## 3R-copper indium oxide, selenium-on-oxygen substitution, 1 out of 14
LDA results
remark: doubtful: it includes the strain energy of another functional's geometry
substitutional energy: 3.49 eV

## PdTe2 (palladium ditelluride) in P-3m1, boron-on-tellurium substitution, 1 out of 18
HSE06 results
substitutional energy: 2.92 eV

## PdZr2Ge2 in C2/m, tin-on-germanium substitution (next to 1 Ge, 3 Pd and 5 Zr), 1 out of 12
vdW-DF3-opt1 results
remark: doubtful: it includes the strain energy of another functional's geometry
substitutional energy: 0.95 eV

## PdSrSi3 in I4mm, germanium-on-silicon substitution (5-fold site), 1 out of 27
r²SCAN results
substitutional energy: 0.00 eV

## PtSTe in Pm, antimony-on-tellurium substitution (site 1 of 4), 1 out of 8
rev-vdW-DF2 results
remark: doubtful: it includes the strain energy of another functional's geometry
substitutional energy: 0.00 eV

## CoRuZrSc in P4mm, hafnium-on-scandium substitution, 1 out of 8
r²SCAN results
substitutional energy: -0.20 eV

## rhombohedral KNbO3 in R3m, Eu substituting for K, 1 in 9
MACE-MPA-0+D3(BJ) (machine-learned potential) results
substitutional energy: -2.70 eV

## SnAg6Sb in P4/mmm, cadmium-on-tin substitution, 1 out of 4
PBEsol results
remark: doubtful
substitutional energy: 0.03 eV

## Pb2SnSTe2 in P-3m1, Se substituting for S, 1 in 4
PET-MAD-S 1.6 (machine-learned potential) results
substitutional energy: -0.01 eV

## nevskite (bismuth monoselenide), vanadium-on-bismuth substitution (site 1 of 3), 1 out of 18
LDA results
remark: doubtful: it includes the strain energy of another functional's geometry
substitutional energy: 0.41 eV

## AuCo2Hf5 in I4/mcm, copper-on-gold substitution, 1 out of 4
PBEsol results
substitutional energy: 1.09 eV

## HfCaLi2F8 in I-4, lead-on-lithium substitution (site 2 of 2), 1 out of 4
r²SCAN results
remark: doubtful: the cell isn't fully relaxed
substitutional energy: 5.70 eV

## Zn3Au4Ti in P4/mmm, cadmium-on-gold substitution, 1 out of 16
r²SCAN results
substitutional energy: 0.51 eV

## Co3Lu in C2/m, nickel-on-cobalt substitution (site 2 of 3), 1 out of 27
r²SCAN results
remark: doubtful: this method may have relaxed the cell to another structure than the given one
substitutional energy: -0.15 eV

## Zn2Ta in P63/mmc, indium-on-zinc substitution (6-fold site), 1 out of 24
MACE-MPA-0 (machine-learned potential) results
substitutional energy: 0.82 eV

## ordered PtS0.25Se1.25Te0.5 in P3m1, chlorine-on-selenium substitution (site 1 of 5), 1 out of 15
rev-vdW-DF2 results
remark: doubtful: it includes the strain energy of another functional's geometry
substitutional energy: 0.18 eV

## Sr3SiO5 in P4/ncc, Re substituting for Sr (6-fold site), 1 in 12
r²SCAN results
substitutional energy: 7.73 eV

## stannite Cu2ZnSiTe4 in I-42m, As substituting for Te, 1 in 16
AM05 results
remark: doubtful: it includes the strain energy of another functional's geometry
substitutional energy: 0.36 eV

## CrVB2 in Amm2, tungsten-on-vanadium substitution, 1 out of 7
optB86b-vdW results
remark: doubtful: it includes the strain energy of another functional's geometry
substitutional energy: 1.08 eV

## Ga6P2As3Sb in Pm, Si substituting for Ga (next to 1 As and 3 P), 1 in 12
HSE06 results
remark: doubtful: it includes the strain energy of another functional's geometry
substitutional energy: 1.86 eV

## Pd2ZrO6 in P-31m, iridium-on-palladium substitution, 1 out of 6
PBEsol results
substitutional energy: -0.58 eV

## SiO2 (silicon(IV) oxide) in Cc, bromine-on-oxygen substitution (site 2 of 4), 1 out of 24
PBEsol+D3(BJ) results
remark: doubtful: it includes the strain energy of another functional's geometry
substitutional energy: 5.33 eV

## ordered In0.5Al0.5Sb in R3m, germanium-on-aluminum substitution (site 2 of 2), 1 out of 8
rVV10 results
remark: doubtful: it includes the strain energy of another functional's geometry
substitutional energy: 0.86 eV

## SnCuTi2 in P4/mmm, platinum-on-copper substitution, 1 out of 8
HSE06 results
substitutional energy: -1.68 eV